Computed values

r²SCAN + T-matrix and Boltzmann transport run on gallium mononitride, Fe_{Ga}, 1×10^20 uncharged defects per cm³, each with 5 unpaired electrons, mean over directions (remark: this method missed its lab check; leaves out scattering by the defect's spin or reorientation) finished: lattice contribution to the thermal conductivity at 200 K = 350 W/m·K, lattice contribution to the thermal conductivity at 400 K = 158 W/m·K, lattice contribution to the thermal conductivity at 600 K = 101 W/m·K
HSE06 (partly with r²SCAN force constants) + T-matrix and Boltzmann transport run on zinc-blende GeSi, Ru_{Si}, modeled as ordered, uncharged defects at 1E20/cm³ (remark: the same calculation in r2SCAN missed its lab check; from a small supercell, whose images affect the defect strongly; the real, disordered material conducts heat much less well) finished: lattice contribution to the thermal conductivity at 200 K = 78.4 W/m·K, lattice contribution to the thermal conductivity at 400 K = 44.9 W/m·K, lattice contribution to the thermal conductivity at 600 K = 33.4 W/m·K
HSE06 (partly with r²SCAN force constants) + T-matrix and Boltzmann transport run on germanium, W_{Ge}, charge q = 0, 2S = 2, n_def = 1×10²⁰ cm⁻³ (remark: the same calculation in r2SCAN missed its lab check; leaves out scattering by the defect's spin or reorientation; from a small supercell, whose images affect the defect strongly) finished: lattice contribution to the thermal conductivity at 200 K = 52.9 W/m·K, lattice contribution to the thermal conductivity at 400 K = 30.2 W/m·K, lattice contribution to the thermal conductivity at 600 K = 21.4 W/m·K
HSE06 (partly with r²SCAN force constants) + T-matrix and Boltzmann transport run on cubic boron monoarsenide, Hf_{B}, off-centre Hf configuration, q = +1, n_def = 1 × 10^20 cm^-3, phonon–electron scattering omitted (remark: the same calculation in r2SCAN missed its lab check on dopants that give free carriers; from a small supercell, whose images affect the defect strongly) finished: lattice contribution to the thermal conductivity at 200 K = 111 W/m·K, lattice contribution to the thermal conductivity at 400 K = 74.2 W/m·K, lattice contribution to the thermal conductivity at 600 K = 61.6 W/m·K
PBEsol (partly with r²SCAN force constants) + T-matrix and Boltzmann transport run on cubic diamond (carbon), Cl_{C}, 1×10²⁰ cm⁻³ of defects in the +1 charge state, neglecting phonon-carrier scattering (remark: the same calculation in r2SCAN missed its lab check on dopants that give free carriers; from a small supercell, whose images affect the defect strongly; the force constants are rough) finished: lattice contribution to the thermal conductivity at 200 K = 822 W/m·K, lattice contribution to the thermal conductivity at 400 K = 394 W/m·K, lattice contribution to the thermal conductivity at 600 K = 347 W/m·K
PBEsol (partly with r²SCAN force constants) + T-matrix and Boltzmann transport run on 3C-carborundum (F-43m, no. 216), Al_{Si}, 1×10²⁰ cm⁻³ of defects in the -1 charge state, neglecting phonon-carrier scattering (remark: the same calculation in r2SCAN missed its lab check on dopants that give free carriers; the defect's scattering is probably a little low) finished: lattice contribution to the thermal conductivity at 200 K = 741 W/m·K, lattice contribution to the thermal conductivity at 400 K = 287 W/m·K, lattice contribution to the thermal conductivity at 600 K = 178 W/m·K
PBEsol (partly with r²SCAN force constants) + T-matrix and Boltzmann transport run on wurtzite AlN (P63mc), Bi on Al's site, charge +2, no free-carrier scattering, 1e20 defects/cm³, averaged over directions (remark: the same calculation in r2SCAN missed its lab check on dopants that give free carriers; the defect's scattering is probably a little low; from a small supercell, whose images affect the defect strongly) finished: lattice contribution to the thermal conductivity at 200 K = 119 W/m·K, lattice contribution to the thermal conductivity at 400 K = 82.0 W/m·K, lattice contribution to the thermal conductivity at 600 K = 61.8 W/m·K
r²SCAN + T-matrix and Boltzmann transport run on elemental silicon, Nb_{Si}, off-centre Nb configuration, q = +1, n_def = 1 × 10^20 cm^-3, phonon–electron scattering omitted (remark: this method missed its lab check on dopants that give free carriers) finished: lattice contribution to the thermal conductivity at 200 K = 92.4 W/m·K, lattice contribution to the thermal conductivity at 400 K = 51.5 W/m·K, lattice contribution to the thermal conductivity at 600 K = 37.3 W/m·K